Calculated properties

Within r²SCAN, Zn2SnO4 (P4122) doped with Ge on 3.12% of the Zn sites (7.7×10²⁰ cm⁻³) (ordered neutral dopants, site CN = 6 (O neighbors), undoped-host lattice (r2SCAN), site sym. 2, w/o SOC) (remark: not checked against measurements; another form is close in energy, and other methods may prefer it) is found to have a number of free electrons per dopant of 2.
GaAlAs2 (P-4m2) with Si on 12.5% of the Ga sites (1.4×10²¹ cm⁻³) (ordered alloy, periodic array of neutral dopants, at the undoped r2SCAN lattice, no spin-orbit coupling) was studied in LAK on r2SCAN geometries (remark: not checked against measurements), where its number of free electrons per dopant equals 1.
MgZnO2, Pmc2₁ phase, with 3.12% of O replaced by Cl (1.3 × 10^21 cm^-3) (ordered alloy, periodic array of neutral dopants, site beside 2 Mg and 2 Zn, at the undoped r2SCAN lattice, site symmetry m, no spin-orbit coupling) was studied in r²SCAN (remark: not checked against measurements; another form is close in energy, and other methods may prefer it), where its number of free electrons per dopant equals 1.
Within LAK on r2SCAN geometries, InGaZnO4 (R3m) with W on 4% of the In sites (4.9×10²⁰ cm⁻³) (crystal with Ga and Zn in separate layers, periodic array of neutral dopants, at the undoped r2SCAN lattice, site symmetry 3m, no spin-orbit coupling) (remark: not checked against measurements; one dopant per cell can't show mixed charge states; dopant states pin the Fermi level, so the carrier count is an estimate) is found to have a number of free electrons per dopant of 0.63.
anatase TiO2 (I41/amd) doped with F on 1.56% of the O sites (9.1×10²⁰ cm⁻³) (periodic charge-neutral doping, pristine r2SCAN lattice constants, SOC not included) was studied in TASK on r2SCAN geometries (remark: not checked against measurements), where its number of free electrons per dopant equals 1.
P63mc ZnO containing 1.2×10²¹ cm⁻³ of Bi_Zn substitutional defects (2.78% of Zn sites) (periodic charge-neutral doping, pristine r2SCAN lattice constants, SOC not included) was studied in HSE06 on r2SCAN geometries (remark: not checked against measurements; one dopant per cell can't show mixed charge states), where its number of free electrons per dopant equals 1.
Re-substituted InGaZnO4 (R3m, 11.1% of the Zn sublattice, 1.4×10²¹ cm⁻³) (crystal with Ga and Zn in separate layers, neutral periodic doping, lattice not relaxed after doping (undoped r2SCAN), site symmetry 1, without SOC) was studied in LAK on r2SCAN geometries (remark: not checked against measurements; another form is close in energy, and other methods may prefer it; one dopant per cell can't show mixed charge states), where its number of free electrons per dopant equals 1.